Simulation summary

With DFT-PBE, we obtain for the wurtzite cuprous chloride (112̄0) surface (thickness t = 7.4 Å) an electron affinity of 3.89 eV.